With ωB97X-D3(BJ), we obtain for gaseous InHI2 (name: hydridodiiodoindium) a ZPVE of 0.203 eV.

With B2GP-PLYP-D3(BJ)//ωB97X-D3(BJ), we obtain for the gas-phase ion-pair formation e⁻ + SnMe2Et → SnMeEt⁺ + CH3⁻ + e⁻ (remark: not checked against measurements) a thermodynamic threshold energy at 0 K of 9.13 eV.

Calculations on Mg on Si's site next to a vacancy of N in beta-Si3N4 in P63/m (on the N site with 3 Si neighbours at a mean 1.73 Å, net spin 1 μB at charge 0 and 0 μB at charge -1) with DFT-HSE06 (remark: one charge is never the lowest (negative U)) yield a configuration coordinate displacement ΔQ for the 0/-1 transition of 2.84 amu^½ Å and a max. atomic displacement, 0/-1 of 0.35 Å.

With HSE06-D3(BJ)//r2SCAN+rVV10, we obtain for the reaction LaI2* + F* + HI(g) → LaI3* + HF(g) at a top La atom (originally bonded to 9 F) on LaF3(0001) (1.33 nm² cell) (remark: not checked against measurements) a reaction energy of the ligand's uptake of -0.37 eV.

Calculations on Br-substituted m-HfO2(-111), initially bare, with 0.8 O per nm² removed and 2 Br added for each (1.31 nm² cell) with r2SCAN+rVV10 yield a nbb,broken per simulation cell of 0.0.

With LAK on r2SCAN geometries, we obtain for an O atom (bonded to 3 In; 2.77 Å from the defect) at an O vacancy holding one H (charge +1; as H on metal; the missing O was bonded to 3 In and 1 Zn; nearest metals In at 2.0 Å, In at 2.2 Å, Zn at 2.2 Å, In at 2.7 Å and In at 3.5 Å) in a-In–Ga–Zn–O with cation ratio In:Ga:Zn = 5:1:3 (remark: such values missed their lab check; a learned potential made the glass) a ¹⁷O quadrupolar coupling constant C_Q of 4.68 MHz.

With RPBE, we obtain for the Cu adatom on Al-terminated θ-CuAl2(110) (top atoms shifted to the lowest form found in the cut's own cell) (remark: the same calculation in r2SCAN missed its lab check on pure metals' adatoms) a hopping barrier along [1-11] of 0.49 eV, a total activation energy of diffusion (E_form + E_mig) in the [1-11] direction, stoichiometric crystal at 300 °C of 0.78 eV, a migration energy barrier transverse to [1-11] of 0.59 eV, an effective diffusion barrier across [1-11], formation energy plus migration barrier, stoichiometric crystal at 300 °C of 0.87 eV and an energy barrier for migration transverse to [1-11] from the lowest metastable minimum on the path of 0.59 eV.

Calculations on a single Mo adatom supported on a MoSe2 monolayer sheet with DFT-PBEsol (remark: the same calculation in r2SCAN+rVV10 missed its lab check on barriers; assumes that the spin changes freely along the path; functionals disagree on its spin) yield an Ea for hopping along the fast-diffusion direction of 0.489 eV.

With r2SCAN on r2SCAN+rVV10 geometries, we obtain for an N atom (bonded to 2 C and Hf) of intact adsorbed HfCp(NMe2)3 on clean monoclinic ZrO2(-111) surface (coverage 0.75 per nm²) a ground-state q_Bader(N) of -1.24 e, a Bader charge on N in the core-hole state, including the charge of the hole of -1.18 e and an increase in the adsorbate's Bader electron population with the core hole (an overestimate of the charge transfer) of 0.19.

With LC-ωPBE-D3(BJ)/SMD//B3LYP-D4 with no outer waters, we obtain for the aqueous conversion of [Cu(C3H6NO2)(H2O)] (T-shaped, singlet, ligand bound by 1 amine N and 1 carboxyl O) to [Cu(C3H6NO2)(H2O)3] (tetrahedral, singlet, ligand bound by 1 amine N) (balanced by liquid water; ligand, in any protonation state: β-alaninate) (remark: not checked against measurements) a standard Gibbs energy change at 25 °C of 26.4 kJ/mol.

With PBEsol ΔSCF on r2SCAN+rVV10 geometries, we obtain for an O atom (bonded to C and Ti, and to Ru of the surface) of intact adsorbed Ti(OMe)4 on bare, unpassivated (110) RuAl (coverage 1.00 per nm²) (remark: not checked against measurements) a core-level O 1s binding-energy shift (relative to O bonded to C and Ti in gaseous Ti(OMe)4, after adding the adsorbate-free surface's work function) of -0.88 eV.

Calculations on the transition structure for formation of RhClF5 and AlCl2F via gas-phase ligand exchange of RhF6 with AlCl3 (quartet path, step 2 of 2) with ωB97X-D3(BJ) yield an Al-F bond distance (bond that forms during the reaction) of 1.72 Å and a Mayer bond order (MBO) of the Al–F bond created during the reaction of 0.80.

With PBEsol ΔSCF on r2SCAN+rVV10 geometries, we obtain for a surface Co atom (bonded to H and 7 Si, and to C of the adsorbate; 0.4 Å below the adsorbate-free surface's top heavy atom) beside intact adsorbed MgCp2 on adsorbate-free (111) surface of CoSi2 with Si/Co/Si as its top three atomic layers (coverage 0.91 per nm²) (remark: its lab check passed, but had no case like this; partly dissociated, with a bond stretched by over 18%; its calibration, in a metal, may not carry over) an EB(Co 2p3/2) (EF = 0, calibrated to one experimental line) of 778.51 eV.

With transition-state theory on optB88-vdW//r2SCAN+rVV10, we obtain for the reaction C3H9Si* + H2 → C3H10Si + H* at a full inhibitor layer of (dimethylamino)trimethylsilane (bound by SiMe3(NMe2) + H* → SiC3H9* + C2H7N; 3.4 per nm²) on OH-terminated amorphous TiO2 (4.1 OH nm⁻²) (1.46 nm² cell, gas at 10 Pa) (remark: r2SCAN+rVV10 missed its lab check on layers' densities and losses; one patch of a glass that a learned potential made; with estimated vibrations) a log10(r_net / s⁻¹) per site at 150 °C, competing reactions neglected of -23.5, a log10(r_net / s⁻¹) per site at 250 °C, competing reactions neglected of -18.6, a log10(r_net / s⁻¹) per site at 350 °C, competing reactions neglected of -15.2 and a log10(r_net / s⁻¹) per site at 450 °C, competing reactions neglected of -12.7.

With DFT-PBEsol, we obtain for Pd2Be in I4/mmm (remark: not checked against measurements) a λ of 0.173, an a-axis transport EPC constant of 0.165, a λtr along the c axis of 0.210 and an ω_log of 19.1 meV.

With HSE06 ΔSCF, we obtain for a Si atom (bonded to 4 O at 1.60 to 1.63 Å; 5.1 Å into the amorphous SiO2 from the interface) in a stack of a-SiO2/(010) β-Ga2O3 heterostructure (remark: atoms' shifts narrowly missed their lab check; one small model of the interface; the frozen core made Si's shifts 12% too large in test molecules) a Si 2p core-electron binding energy shift (ΔCEBE), with the a-SiO2 interior average set to zero of 0.17 eV.

With DFT-HSE06, we obtain for a B-for-Ge substitution (B_{Ge}) in hexagonal germanium(IV) oxide (charge 0, spin 1/2, about C1 symmetry, nucleus: B with 3 O at 1.37 to 1.38 Å, part of the defect, 2.53 Å from the atom with the most spin) (remark: in a test radical the isotropic part was over 25% off the all-electron value) an isotropic component of the boron-11 hyperfine interaction of -0.22 MHz and an A_dip(¹¹B) (A∥ = A_iso + 2A_dip) of 1.27 MHz.

With CCSD(T)//ωB97X-D3(BJ), we obtain for the gas-phase dissociative ionization e⁻ + GaMe3(AsH3) → GaMe3 + AsH3⁺ + 2 e⁻ (remark: not checked against measurements) a thermodynamic threshold energy at 0 K of 9.91 eV.

Calculations on a C–Cu defect pair (C_{Si}–Cu_{i}) in Si (elemental silicon) (net spin 1 μB at charge 0 and 0 μB at charge -1, in a metastable form at charge 0) with DFT-r2SCAN (remark: one charge is never the lowest (negative U); the pair isn't bound at some charges; such energies were too low in their lab check) yield a vertical defect-to-conduction-band transition energy, initial charge -1 of 0.63 eV and a vertical emission energy for radiative capture of a hole by the defect in charge state -1 of 0.14 eV.

Calculations on a surface In atom (bonded to 4 O, and to Cl of the adsorbate; 1.4 Å below the adsorbate-free surface's top heavy atom) beside intact adsorbed InCl3 on amorphous InGaZnO4 with a surface OH density of 6.9 nm⁻² (coverage 0.86 per nm²) with r2SCAN ΔSCF on r2SCAN+rVV10 geometries (remark: its lab check passed, but had no case like this; one small patch, and a learned potential made the glass; the surface is metastable, as it has a lower form; partly dissociated, with a bond stretched by over 18%; its calibration, in a metal, may not carry over; a bond of the surface opens) yield a binding energy Eb of the indium 3d5/2 level with respect to the vacuum level of the surface without adsorbates (calibrated to one measured line) of 449.75 eV.

Calculations on the gas-phase dissociation SiCl2(NMe2)⁻ → SiCl(NMe2)⁻ + Cl with ωB97M-V//ωB97X-D3(BJ) (remark: not checked against measurements) yield a reaction energy for dissociation at 0 K of 4.83 eV.

Calculations on an ordered monolayer of the carboxylic acid C13H26O2 (R-COOH → RCOO* + ½ H2, R = dodecyl) on bare Ta(110) (3.72 molecules per nm², 2 per cell) with r2SCAN+rVV10 on rev-vdW-DF2 geometries (remark: not checked against measurements; a carboxylate has bent over, and binds through its carbon too) yield a grafting energy per molecule from the vapour onto the ungrafted surface (favourable when negative) of -4.61 eV.

With ωB97M-V//ωB97X-D3(BJ), we obtain for dissociative electron ionisation of isolated VO2(OH) (products: VO2, OH⁺, 2 e⁻) (remark: not checked against measurements; unsure, as CCSD(T) disagrees) a thermodynamic threshold energy at 0 K of 17.44 eV.

Calculations on cubic Al (aluminium) in No. 225 with RPBE on rescaled r2SCAN geometries (remark: not checked against measurements) yield a bulk Sharvin conductance per unit area in the [1-10] direction at 300 K of 1.44 ×10¹⁵ S/m².